MnCoNiZn (F-43m, cubic); PET-OMat-S (machine-learned potential); lowest optical phonon at the zone centre (negative if imaginary): 213.4 cm⁻¹
CaPbCdO2Cl2 (Cm, monoclinic); SevenNet-l3i5 (machine-learned potential); lowest optical phonon at the zone centre (negative if imaginary): 50.87 cm⁻¹
Nd3BaN (Pm-3m); PET-OMat-S (machine-learned potential); lowest optical phonon at the zone centre (negative if imaginary): 32.94 cm⁻¹
Ga4PAs2Sb (Amm2, orthorhombic); DFT-r2SCAN; lowest optical phonon at the zone centre (negative if imaginary): 51.39 cm⁻¹; mean lattice thermal conductivity at 300 K: 23.91 W/(m K); mean lattice thermal conductivity at 300 K with a single isotope of each element: 24.41 W/(m K)
Cd4SeTe3 (Pm, monoclinic), -1% biaxial strain parallel to (001); DFT-r2SCAN; lowest optical phonon at the zone centre (negative if imaginary): 26.84 cm⁻¹
Na2BaSnCl6 (R3, rhombohedral); DFT-r2SCAN; lowest optical phonon at the zone centre (negative if imaginary): 61.97 cm⁻¹
Hg4SnS4Te (R3m); DFT-r2SCAN; lowest optical phonon at the zone centre (negative if imaginary): -26.53 cm⁻¹
TaRhNi2 (P4/mmm, tetragonal); SevenNet-l3i5 (machine-learned potential); lowest optical phonon at the zone centre (negative if imaginary): 97.10 cm⁻¹
Cs6Au4BrCl (I4/mmm); DFT-r2SCAN; lowest optical phonon at the zone centre (negative if imaginary): 22.92 cm⁻¹; mean electronic relative permittivity: 4.122; long-wavelength refractive index (mean over directions): 2.030; birefringence (extraordinary less ordinary index): -0.091
Mg6Hf2ZrIn3 (C2/m, monoclinic), at 6 GPa; DFT-PBEsol; lowest optical phonon at the zone centre (negative if imaginary): 82.20 cm⁻¹
Ba2NF (R-3m); r2SCAN+D4; lowest optical phonon at the zone centre (negative if imaginary): 56.73 cm⁻¹
cubic antiperovskite Ca3GeO (Pm-3m, cubic), at 2 GPa; MACE-MPA-0 (machine-learned potential); lowest optical phonon at the zone centre (negative if imaginary): 106.1 cm⁻¹
Li2NaAuO (P4/mmm, tetragonal); SOGGA11; lowest optical phonon at the zone centre (negative if imaginary): -31.86 cm⁻¹
BaNi2P2 (I4/mmm), at 3 GPa; CHGNet 0.3.0 (machine-learned potential); lowest optical phonon at the zone centre (negative if imaginary): 90.23 cm⁻¹
Fe8B3C (P422, tetragonal); DFT-PBEsol; lowest optical phonon at the zone centre (negative if imaginary): -134.4 cm⁻¹
MgY2Se4 (R-3m); rVV10; lowest optical phonon at the zone centre (negative if imaginary): 19.59 cm⁻¹